DFT results

At the PBE level, NiSi (nickel monosilicide) (Pmmn) shows a density of states within about 0.2 eV of the Fermi level of 0.273 states/eV per atom and a mean Fermi velocity of 5.838 10⁵ m/s.
At the r2SCAN level, TaNbP2 (P-6m2) (remark: doubtful) shows a density of states within about 0.2 eV of the Fermi level of 0.154 states/eV per atom.
According to LDA, the (1 1 0) surface plane of Li₂AgPd intermetallic (Fm-3m) (6.3 Å film) (remark: doubtful) has a density of states within about 0.2 eV of the Fermi level of 0.299 states/eV per atom.
At the PBEsol level, the (11-20) surface plane of HfTi₂ intermetallic (P-6m2) (11.6 Å film) shows a density of states within about 0.2 eV of the Fermi level of 1.442 states/eV per atom.
According to PBE, the (11-20) surface plane of In₂Bi intermetallic (P-6m2) (8.1 Å film) has a density of states within about 0.2 eV of the Fermi level of 0.523 states/eV per atom.
According to PBE, the (010) surface of Ni2GeSi (P21/m) (6.8 Å film) has a density of states within about 0.2 eV of the Fermi level of 0.433 states/eV per atom.
At the PBE level, the (1 0 0) surface plane of In₂GaTe₃ (indium gallium telluride) (Immm) (6.5 Å film) shows a density of states within about 0.2 eV of the Fermi level of 0.539 states/eV per atom.
According to PBEsol, the (0 1 0) surface plane of HfTiSi₂ (hafnium titanium silicide) (P2₁/m) (7.4 Å film) has a density of states within about 0.2 eV of the Fermi level of 0.585 states/eV per atom.
According to r2SCAN, the (10-10) surface plane of Hf₂TiC₃ (hafnium titanium carbide) (P-3m1) (11.1 Å film) has a density of states within about 0.2 eV of the Fermi level of 0.404 states/eV per atom.
At the PBEsol level, CoFe intermetallic (Cmmm) shows a density of states within about 0.2 eV of the Fermi level of 0.891 states/eV per atom, a mean Fermi velocity of 3.596 10⁵ m/s, a spin polarisation near the Fermi level of -60.90 % and a largest spin moment on one atom of 2.559 μB. In the lab, CoFe (Pm-3m) shows an ordered moment of 2.9 μB (for Fe, ordered alloy, neutron diffraction and magnetometer).
At the RPBE+D3 level, the (0 0 1) surface plane of In₂B (indium boride) (Pnnm) (9.5 Å film) shows a density of states within about 0.2 eV of the Fermi level of 0.423 states/eV per atom.
According to r²SCAN+SOC, the (1 1 0) surface plane of WCuAl₄ intermetallic (Cmme) (6.7 Å film) has a density of states within about 0.2 eV of the Fermi level of 0.559 states/eV per atom.
According to AM05, WMoGeSi3 (Amm2) has a density of states within about 0.2 eV of the Fermi level of 0.105 states/eV per atom.
At the PBE level, Cu (copper) shows a density of states within about 0.2 eV of the Fermi level of 0.304 states/eV per atom and a mean Fermi velocity of 10.91 10⁵ m/s.
According to r2SCAN, the (0001) surface plane of Li₃Ga₂ intermetallic (R-3m) (9.2 Å film) has a density of states within about 0.2 eV of the Fermi level of 0.447 states/eV per atom.
According to PBE, the (1 1 1) surface plane of fluorite-type AuIn₂ (11.3 Å film) has a density of states within about 0.2 eV of the Fermi level of 0.483 states/eV per atom.
According to PBE, the (110) surface of TiTaRu2 (Fm-3m) (6.6 Å film) (remark: doubtful) has a density of states within about 0.2 eV of the Fermi level of 0.768 states/eV per atom.
According to PBEsol, the (1 0 0) surface plane of RuCuAl₄ intermetallic (P2₁/m) (8.2 Å film) has a density of states within about 0.2 eV of the Fermi level of 0.459 states/eV per atom.
At the LDA level, the (10-10) surface plane of 1T-nickel ditelluride (P-3m1) (10.0 Å film) (remark: doubtful) shows a density of states within about 0.2 eV of the Fermi level of 0.546 states/eV per atom.
At the PBE level, the (10-10) surface plane of NiAs-type PtSb (14.6 Å film) shows a density of states within about 0.2 eV of the Fermi level of 0.549 states/eV per atom.
At the PBEsol level, the (11-20) surface of RhCu (P-6m2) (4.0 Å film) shows a density of states within about 0.2 eV of the Fermi level of 1.373 states/eV per atom.
According to r2SCAN, PtCu4 (R-3m) has a density of states within about 0.2 eV of the Fermi level of 0.316 states/eV per atom.
According to PBEsol, a (0001) film of Rh (about 11 Å thick, with Co for the outermost Rh) (remark: doubtful) has a density of states within about 0.2 eV of the Fermi level of 1.577 states/eV per atom.
According to PBE, the (1 0 0) surface plane of AgCuAl intermetallic (I4mm) (11.0 Å film) (remark: doubtful) has a density of states within about 0.2 eV of the Fermi level of 0.301 states/eV per atom.
At the PBEsol level, HfCoNiSi2 (I-4m2) shows a density of states within about 0.2 eV of the Fermi level of 0.692 states/eV per atom, a spin polarisation near the Fermi level of 5.26 % and a largest spin moment on one atom of 0.288 μB.
According to PBE, the (10-10) surface plane of ZrN (zirconium nitride) (P6₃/mmc) (8.2 Å film) has a density of states within about 0.2 eV of the Fermi level of 0.390 states/eV per atom.
According to PBE, the (010) surface of Hf2ZrCN2 (Imm2) (9.2 Å film) has a density of states within about 0.2 eV of the Fermi level of 0.229 states/eV per atom.
According to PBE, the (010) surface of Zr3RuW2Si3 (Amm2) (18.3 Å film) has a density of states within about 0.2 eV of the Fermi level of 0.682 states/eV per atom.
According to PBEsol, TiMoN2 (P-3m1) has a density of states within about 0.2 eV of the Fermi level of 0.269 states/eV per atom and a mean Fermi velocity of 3.673 10⁵ m/s.
According to PBE, the (010) surface of AuCuSn2 (Imm2) (10.7 Å film) has a density of states within about 0.2 eV of the Fermi level of 0.535 states/eV per atom.
According to r2SCAN, the (11-20) surface plane of Co₂AsI (P-6m2) (9.0 Å film) has a density of states within about 0.2 eV of the Fermi level of 0.844 states/eV per atom.
According to PBEsol, the (0 1 0) surface plane of CoNiGeSi (P2₁/m) (6.5 Å film) has a density of states within about 0.2 eV of the Fermi level of 0.725 states/eV per atom.